Crystal	Symmetry	Functional	DOS within ~0.4 eV of EF [states/eV per atom]
indium monoantimonide	Pa-3	PBEsol	0.187